Calculated properties

Task: estimate the r²SCAN result for Co₃Pt₂Fe₃ [R3̄m].
Answer: enthalpy of formation -0.12 eV/atom

Task: estimate the MS1 result for InGa₂Al₃As₆ [R3].
Answer: computed band-gap energy 1.05 eV

Task: estimate the r²SCAN result for Cs2N3Cl [P4/mbm].
Answer: incompressibility 18 GPa

Q: What does r²SCAN give for LuNiZn₄ [F4̄3m]?
A: The computed band-gap energy is 0.00 eV.

Task: estimate the HSE06+D3 result for Kr [Fm-3m] (at 8 GPa) (remark: doubtful).
Answer: directionally averaged hole effective mass (harmonic mean) 0.945 m_e

Q: What does r²SCAN give for Ba₃GeO [Pm3̄m]?
A: The average volume per atom is 30.9 Å³/atom.

Task: estimate the rev-vdW-DF2 result for Zr₂PtS₄Se₂ [Cm].
Answer: enthalpy of formation -1.18 eV/atom

Q: What does SevenNet-0 (machine-learned potential) give for ScRuNiGe2 [I-4m2]?
A: The C44 is 16.10 GPa, the ν_H is 0.426, the longitudinal sound speed in the polycrystalline material is 4.620 km s⁻¹, the polycrystalline shear wave velocity is 1.656 km s⁻¹ and the Debye temperature (elastic) is 221.8 K.